At the HSE06 level, an O atom (bonded to 2 Ga at 1.91 to 2.02 Å and 2 In at 2.17 to 2.48 Å; 4.4 Å from the defect's centre; 4.4 Å into the amorphous InGaZnO4 from the interface) at an O vacancy (charge +2; 0.9 Å into the amorphous InGaZnO4 from the interface) in a stack of amorphous HfO2 on amorphous InGaZnO4 (remark: one small model of the interface; includes a wider rearrangement of the stack) shows a ground-state O partial charge from intrinsic atomic orbitals of -0.80 e.

At the HSE06 on HSE06+D3(BJ) geometries level, an O atom (bonded to 2 Si at 1.62 Å with an angle of 129°; 5.3 Å from the defect's centre; 6.3 Å into the amorphous SiO2 from the interface) at an O vacancy (charge 0; 2.7 Å into the amorphous SiO2 from the interface) in a stack of a-SiO2 on monolayer MoS2 (remark: one small model of the interface) shows a ground-state O partial charge from intrinsic atomic orbitals of -0.93 e.